Computed values

[PBEsol] Ti at the Σ5 (310)[001] symmetric tilt grain boundary of Rh (fcc), GB solute coverage = 1.09 atoms nm⁻² (remark: the same calculation in r2SCAN missed its lab check): segregation energy from its most stable site in bulk Rh (negative if bound) (most stable site) = -0.17 eV